Crystal, Space group, System, Method, Remark, Energy of formation [eV per atom], observed
Ni2Co2RuSi10, "R3m, rhombohedral", -, SevenNet-l3i5 (machine-learned potential), -, -0.44, -
PbCo2V, "Fm-3m, cubic", -, PBEsol, -, 0.27, -
Zr2CoNiBi2, P-4m2, -, r2SCAN, -, -0.40, -
In3Cu4Au, "P3m1, trigonal", -, PBEsol, -, 0.17, -
Mo9Ta2, "C2/m, monoclinic", -, PET-OMat-S (machine-learned potential), -, -0.10, -
VC, P63/mmc, started as NiAs type, RPA@r²SCAN, doubtful: it includes the strain energy of another functional's geometry, -0.25, "VC (NaCl type, Fm-3m): formation enthalpy = -102.6 kJ/mol"
RhCuAg2Co2, "C2/m, monoclinic", -, LDA, doubtful: it includes the strain energy of another functional's geometry, 0.33, -
SnSr2I6, "R-3m, rhombohedral", -, rev-vdW-DF2, -, -1.64, -
VSn2S6, R-3, -, HSE06, doubtful: it includes the strain energy of another functional's geometry, -0.48, -
Y2BaS2, "I4/mmm, tetragonal", -, SCAN, doubtful: it includes the strain energy of another functional's geometry, -1.54, -
Ti4S2Te3Se3, "Pm, monoclinic", -, r2SCAN, doubtful: it includes the strain energy of another functional's geometry, -1.06, -
Cu3Pt2Mo3, "R32, rhombohedral", -, MS1, -, 0.10, -